First-principles data

| Compound | Space group | Case | Method | Remark | Surface energy [J/m2] |
|---|---|---|---|---|---|
| CsLiZn<sub>2</sub>Te<sub>3</sub> | #131 | (221) slab | r2SCAN+rVV10 | - | 0.32 |
| BaCaAl8 | P4/mmm | (100) surface | DFT-r2SCAN | - | 0.82 |
| CsNbO2F2 | Pc | (111) surface | DFT-PBEsol | - | 0.41 |
| LiCuAl<sub>4</sub> | #139 | (118) slab | DFT-r2SCAN | - | 0.89 |
| Cs<sub>4</sub>Al<sub>2</sub>O<sub>4</sub>(O<sub>2</sub>) | #5 | (100) slab | DFT-r2SCAN | - | 0.12 |
| MgIn<sub>4</sub>Se<sub>7</sub> | #5 | (201) slab | DFT-r2SCAN | - | 0.45 |
| LiLuMg<sub>18</sub>Se<sub>16</sub>S<sub>4</sub> | #83 | (130) slab | r2SCAN+rVV10 | - | 0.53 |
| Cs<sub>2</sub>NaNi<sub>3</sub>RhTe<sub>6</sub> | #166 | (0001) slab, no spin | r2SCAN+rVV10 | - | 0.36 |
| NiAs-type BeTe | #194 | (10-10) slab | r2SCAN+rVV10 | perhaps lowered by a distortion | 0.30 |
| CaTa3ON5 | Cmcm | (001) surface | DFT-r2SCAN | may be polar | 1.42 |
| HfGe<sub>2</sub>N<sub>4</sub> | #91 | (111) slab | DFT-r2SCAN | - | 1.52 |
| D022 TaPt<sub>3</sub> | - | (001) slab | DFT-r2SCAN | - | 2.08 |
| Ta<sub>2</sub>Nb<sub>6</sub>B | #63 | (010) slab | DFT-r2SCAN | - | 2.42 |
| Ti<sub>4</sub>NbC<sub>3</sub>N<sub>2</sub> | #12 | (31-2) slab | DFT-r2SCAN | - | 1.64 |
| Zn<sub>4</sub>Ga<sub>2</sub>Te<sub>5</sub> | #141 | (001) slab | r2SCAN+rVV10 | - | 0.56 |
| HoPt7Ge2 | I4/mmm | (001) surface, another cut | DFT-r2SCAN | - | 1.55 |
| ZnSb2 | P43212 | (100) surface | r2SCAN+rVV10 | - | 0.53 |
| Ta<sub>2</sub>W<sub>3</sub>Ge<sub>2</sub>Si<sub>8</sub> | #5 | (001) slab | r2SCAN+rVV10 | - | 2.06 |
| LaLu<sub>3</sub>Pd<sub>2</sub> | #123 | (001) slab | DFT-r2SCAN | - | 0.93 |
| Ga<sub>4</sub>Al<sub>6</sub>BiSb<sub>7</sub>As<sub>2</sub> | #1 | (20-1) slab | DFT-r2SCAN | - | 0.62 |
| TiFeCo<sub>2</sub> | #225 | (111) slab | DFT-r2SCAN | - | 2.76 |
| ordered Mg<sub>0.875</sub>Zn<sub>0.125</sub>O | #225 | (110) slab | DFT-r2SCAN | - | 2.37 |
| AuSi2P3 | P3m1 | (10-10) surface | DFT-r2SCAN | perhaps lowered by a distortion | 0.55 |
| monoclinic Y<sub>2</sub>WO<sub>6</sub> | - | (013) slab | r2SCAN+rVV10 | - | 1.15 |